amorphous InGaZnO4 of low density (5.24 g/cm³), O atom (bonded to 1 In, 1 Ga and 2 Zn; 3.95 Å from the defect) at an O vacancy holding one H (charge -1; as H on metal; the missing O was bonded to 1 Ga and 2 Zn; nearest metals Zn at 1.3 Å, Zn at 1.6 Å, Ga at 1.7 Å, In at 3.1 Å and Zn at 3.5 Å) | LAK on r2SCAN geometries (remark: such values missed their lab check; a learned potential made the glass; metals trap two of the electrons, and in HSE06 such forms are almost never as stable as charge +1) | C_Q(¹⁷O): -3.58 MHz